Boltzmann equation in PET-MAD, on a structure that the potential relaxed and DFT didn't run on Li2CdSi [F-43m], temperature: 300 finished: mean LTC at room temperature (phonon Boltzmann equation, machine-learned force field) = 2.68 W/m·K, highest principal lattice thermal conductivity at room temperature from the Peierls–Boltzmann equation with a machine-learned force field = 2.68 W/m·K, κ_L along the lowest-κ direction at room temperature (MLIP, BTE) = 2.68 W/m·K, lattice thermal conductivity anisotropy ratio κ_max/κ_min at room temperature (BTE, machine-learned potential) = 1.00, MLIP-BTE average κ_lat at room temperature with no isotope scattering = 2.72 W/m·K, mode-averaged relative phonon linewidth ⟨Γ/ω⟩ (MLFF + BTE, 300 K) = 4.85 %